DFT results

With r2SCAN0, we obtain for SnSi3 (space group Fmm2) (-0.5% biaxial strain in the (001) plane) a computed min. direct gap of 1.667 eV.
Calculations on AlNbRu2 (space group P4/mmm) with GGA-PBEsol yield a θ_D from the mean sound velocity of 485.2 K.
With GGA-PBEsol, we obtain for RhCu (space group Pmmn) an average DOS within approximately ±0.2 eV of the Fermi level of 1.317 states/eV per atom, an avg. Fermi velocity v_F of 2.411 10⁵ m/s, an unscreened plasma energy averaged over polarisation directions of 5.076 eV and a bulk resistivity × MFP, directional mean of 6.544 10⁻¹⁶ Ω m².
Calculations on 2H-SiC (-1.5% isotropic strain within the (10-10) plane) with EDIP (force field) yield a softest optical mode frequency at q = 0 (negative if unstable) of 313.4 cm-1.
With DFT-LDA, we obtain for cubic In3BN4 (space group P-43m, No. 215) an atomic volume of 12.0 A^3/atom.
Calculations on Ti2NbCN2 (space group I4mm) with GGA-PBEsol yield an atomic volume of 9.9 A^3/atom.
Calculations on cubic RbLi3I4 (space group Pm-3m, No. 221) with rev-vdW-DF2 yield an atomic volume of 35.2 A^3/atom.
With GGA-PBE, we obtain for rock-salt NbC (space group Fm-3m) (at 2.5 GPa) (remark: without LO-TO splitting) a highest phonon wavenumber at q = 0 (without LO–TO splitting) of 519 cm-1. Experimentally, NbC (Fm-3m) at ambient pressure has a zone-centre TO phonon of 17 THz (zone-centre optical mode, TO and LO not distinguished).